Computed values

At the N12 level, davemaoite (CaSiO3) (Pm-3m) (external pressure of 9 GPa) shows a CBM effective mass of 0.44 m_0.
According to HSE06, tetragonal SnNaTe2 (I4/mcm) has an electronic density of states near the Fermi level (within about 0.2 eV) of 0.215 states/eV per atom.